Calculated properties

formula, space group, case, theory, remark, E_vac − EF [eV], experimental value
wolfram (W), -, "(110)-oriented surface, thickness t = 11.2 Å", DFT (PBE), -, 4.75, "work function = 5.3 eV (single crystal, (110) face, Richardson work function, from slope of Richardson plot, thermionic emission)"
(110)-oriented B2 ZnTi surface, -, thickness t = 8.8 Å, WC, -, 4.62, -
(010)-oriented orthorhombic NbRuO₄ surface, Cmmm, thickness t = 9.9 Å, DFT (PBEsol), -, 4.98, -
W2Ag, P-3m1, "(11-20) surface, 4.6 Å film", DFT-LDA, -, 4.98, -
cubic cobalt metal (Co), Fm-3m, "(111)-oriented surface, thickness t = 16.0 Å", DFT (PBEsol), -, 5.17, "Co (fcc, Fm-3m): work function = 5 eV"
TiAsCl, -, "neutral titanium-on-chlorine antisite in a sheet, 36 atoms/cell", DFT-LDA, doubtful, 4.28, -
(11-20)-oriented rhombohedral AlB₃P₂As₂ surface, R3m, thickness t = 5.1 Å, DFT-LDA, -, 5.59, -
tetragonal aluminium antimonide (AlSb), I-4m2, "(100)-oriented surface, thickness t = 16.3 Å", rev-vdW-DF2, -, 4.24, "AlSb (zincblende, F-43m): work function = 4.86 eV"
TiCo, -, "(110)-oriented film, approximately 12 Å thick, with Pt on the outermost Ti sites", DFT (PBE), -, 4.88, -
Bi2Pd, I4/mmm, "(100) surface, 8.4 Å film", DFT (r2SCAN), -, 4.27, -
HfTeS, -, nanosheet, r2SCAN+rVV10, -, 4.99, -
cobalt disilicide (CoSi₂), -, "(111)-oriented film, approximately 9 Å thick, with Ti on the outermost Si sites", DFT (PBEsol), -, 2.88, -
ZrP2, Pnma, "(010) surface, 7.0 Å film", DFT (PBE), -, 4.39, -
orthorhombic BO₂N, Pmm2, "nanosheet, 3L", PBE+D3(BJ), doubtful, 7.54, -
(010)-oriented monoclinic ordered Ta₀.₅Nb₀.₅Al₃ surface, C2/m, thickness t = 7.7 Å, DFT (PBEsol), -, 4.40, -
(100)-oriented tetragonal CuNiCoRu surface, I-4m2, thickness t = 5.3 Å, DFT-LDA, -, 5.29, -
hexagonal tungsten mononitride (WN), P6₃mc, "(10-10)-oriented surface, thickness t = 5.0 Å", DFT (PBEsol), -, 5.00, WN (phase not stated): work function = 5 eV (capacitor top electrode material)
(001)-oriented tetragonal InYN₂ surface, I4₁/amd, thickness t = 7.0 Å, rVV10, -, 4.21, -
(100)-oriented tetragonal Ga₂Ta₃ surface, P4/mbm, thickness t = 3.4 Å, DFT (PBEsol), -, 4.50, -
(11-20)-oriented rhombohedral AlTiO₃ surface, R3c, thickness t = 9.8 Å, DFT-LDA, -, 3.95, -
Al₂MgSi₂, -, "(11-20)-oriented film, thickness ≈ 8 Å, indices referred to the ordered cell, Sn substituted for the outermost Al", DFT (PBE), -, 4.13, -
(0001)-oriented hexagonal SnCu₃ surface, P6₃/mmc, thickness t = 8.4 Å, DFT-LDA, -, 4.93, -
(111)-oriented L12-ordered PtFe₃ surface, -, thickness t = 8.5 Å, DFT (PBEsol), -, 5.02, -
SbNbS4, -, sheet, DFT (PBE), -, 5.64, -
(010)-oriented orthorhombic MoIrO₅ surface, Amm2, thickness t = 5.9 Å, DFT (PBE), -, 5.50, -
(0001)-oriented hexagonal ordered Sn₀.₅Ge₀.₅ surface, P-6m2, "d_slab = 7.0 Å, hydrogen termination", DFT-LDA, -, 4.55, -
InSc₃, -, "(111)-oriented film, approximately 8 Å thick, with Mg on the outermost In sites", DFT (PBE), -, 3.11, -
(001)-oriented epsilon-FeSi-type nickel monosilicide surface, -, thickness t = 11.3 Å, DFT (PBE), -, 4.71, NiSi (Pnma): work function = 4.84 eV (approximate value)
trigonal ordered HfSe₀.₂₅S₀.₇₅Te, P3m1, "nanosheet, 2L", DFT-LDA, -, 5.09, -
(100)-oriented FeB-type titanium monosilicide surface, -, thickness t = 9.8 Å, DFT (PBE), -, 2.99, -
HfTa3, Cmmm, "(010) surface, 9.5 Å film", DFT (PBEsol), -, 4.51, -
(010)-oriented monoclinic NiZr₂P surface, P2₁/m, thickness t = 3.6 Å, DFT-LDA, -, 3.79, -